Calculated properties

Task: estimate the transition-state theory on r2SCAN+rVV10 result for (1-ethyl-1,4-cyclohexadiene)(ethylbenzene)ruthenium adsorbed on α-cristobalite SiO2(101) with 4.9 single silanols per nm² (1.63 nm² cell) (remark: not checked against measurements).
Answer: Arrhenius activation energy of molecular desorption at 250 °C 0.88 eV, lg(A/s⁻¹) for desorption of the undissociated molecule, T = 250 °C 18.6, log10 of the first-order rate constant for molecular desorption in s⁻¹ at 150 °C 8.1, log10 of the first-order rate constant for molecular desorption in s⁻¹ at 250 °C 10.1, log10 of the first-order rate constant for molecular desorption in s⁻¹ at 350 °C 11.5 and log10 of the first-order rate constant for molecular desorption in s⁻¹ at 450 °C 12.4

Task: estimate the transition-state theory on rev-vdW-DF2//r2SCAN+rVV10 result for WF6 adsorbed on a full inhibitor layer of acetic acid (bound by AcOH → C2H3O2* + ½ H2; 7.4 per nm²), less one molecule per cell, on bare W(110) slab (supercell area of 1.48 nm²) (remark: not checked against measurements; the adsorbed precursor is ionized, so this holds only at about one per cell; with estimated vibrations).
Answer: Arrhenius activation energy of molecular desorption at 400 °C 0.85 eV, log10 of the first-order rate constant for molecular desorption in s⁻¹ at 250 °C 7.3, log10 of the first-order rate constant for molecular desorption in s⁻¹ at 400 °C 9.1 and log10 of the first-order rate constant for molecular desorption in s⁻¹ at 550 °C 10.3

Task: estimate the transition-state theory on HSE06-D3(BJ)//r2SCAN+rVV10 result for tetrakis(dimethylamido)hafnium adsorbed on a full inhibitor layer of aniline (bound by aniline → C6H6N* + H*; 1.7 per nm²), less one molecule per cell, on bare amorphous HfO2 (1.19 nm² cell) (remark: not checked against measurements; one patch of a glass that a learned potential made; the reference layer relaxed to a lower form; with estimated vibrations).
Answer: Arrhenius activation energy of molecular desorption at 250 °C 3.23 eV, log10 of the first-order rate constant for molecular desorption in s⁻¹ at 150 °C -15.5, log10 of the first-order rate constant for molecular desorption in s⁻¹ at 250 °C -8.1 and log10 of the first-order rate constant for molecular desorption in s⁻¹ at 350 °C -3.2